Hf$_3$PtSe$_8$ (P$\bar{3}$m1), biaxial ε$_∥$ = +1.6%, (0001) plane; r²SCAN+D3(BJ) (remark: without LO-TO splitting); top optical phonon 230 cm-1
Ga2SbBi (P-4m2); DFT (PBEsol) (remark: without LO-TO splitting); top optical phonon 205 cm-1
MgCd$_2$S$_2$Se (Imm2); r2SCAN meta-GGA (remark: without LO-TO splitting); top optical phonon 333 cm-1
TiTaNbIr (F$\bar{4}$3m), biaxially strained by -1.5% in the (001) plane, cell otherwise fixed; DFT (PBEsol) (remark: without LO-TO splitting); top optical phonon 274 cm-1
Ba$_2$Y$_2$O$_5$ (C2/m); PET-OMAD-S (machine-learned potential) (remark: without LO-TO splitting); top optical phonon 499 cm-1
ScTeH (P$\bar{6}$m2); DFT-LDA (remark: without LO-TO splitting); top optical phonon 859 cm-1
Ca$_3$SiO (Imma), biaxial ε$_∥$ = +1%, (001) plane; r2SCAN meta-GGA (remark: without LO-TO splitting); top optical phonon 389 cm-1
LiCa$_4$P$_3$N$_6$ (Im$\bar{3}$m), in the LiCa$_4$B$_3$N$_6$ lattice; DFT (PBEsol) (remark: without LO-TO splitting); top optical phonon 1227 cm-1
Mg$_2$Hg$_2$Se$_3$Te (P3m1); DFT (PBEsol) (remark: without LO-TO splitting); top optical phonon 302 cm-1
ScZnGaIn (Pmmm); MACE-MPA-0 (machine-learned potential) (remark: without LO-TO splitting); top optical phonon 220 cm-1
Lu$_{10}$CuAu (I4/mmm); PET-OMat-S (machine-learned potential) (remark: without LO-TO splitting); top optical phonon 105 cm-1
Cr2O3 (R-3c); r2SCAN meta-GGA (remark: not the ground state; without LO-TO splitting); top optical phonon 653 cm-1
antiperovskite La3InO (Pm-3m), +0.75% uniaxial strain along [110]; HSE06 hybrid DFT (remark: without LO-TO splitting); top optical phonon 339 cm-1
ScAgSn$_2$ (P4/mmm); PET-OMAD-S (machine-learned potential) (remark: without LO-TO splitting); top optical phonon 225 cm-1
Ag$_2$HgGeSe$_3$Te (Cm), pressure: 1 GPa; r2SCAN meta-GGA (remark: without LO-TO splitting); top optical phonon 270 cm-1
CdZn$_3$Se$_2$Te$_2$ (Pm), biaxial ε$_∥$ = -2.4%, (010) plane; PET-MAD-S 1.6 (machine-learned potential) (remark: without LO-TO splitting); top optical phonon 222 cm-1
ordered Sn$_{0.5}$Ge$_{0.5}$S$_2$ (P$\bar{4}$2c); DFT (PBEsol) (remark: without LO-TO splitting); top optical phonon 401 cm-1
In$_7$PAs$_6$ (R3m), under uniaxial strain of +2% in the [11$\bar{2}$0] direction, other dimensions fixed; SevenNet-0+D3(BJ) (machine-learned potential) (remark: without LO-TO splitting); top optical phonon 306 cm-1
Cs$_4$OI$_2$ (I4/mmm); PET-OMAD-S (machine-learned potential) (remark: without LO-TO splitting); top optical phonon 201 cm-1
SrAgSn (Imm2); PET-OMAD-S (machine-learned potential) (remark: without LO-TO splitting); top optical phonon 148 cm-1
Hf2S (P63/mmc), +2.4% uniaxial strain along [11-20], other dimensions held; HSE06 hybrid DFT (remark: without LO-TO splitting); top optical phonon 315 cm-1
ScIn$_2$AlN$_4$ (C2/m); PET-OMat-S (machine-learned potential) (remark: without LO-TO splitting); top optical phonon 595 cm-1
Co5Si (Cmmm); PET-OMat-S (machine-learned potential) (remark: without LO-TO splitting); top optical phonon 305 cm-1
V$_2$In (I4/mmm), biaxial ε$_∥$ = -3%, (001) plane; DFT (PBEsol) (remark: without LO-TO splitting); top optical phonon 304 cm-1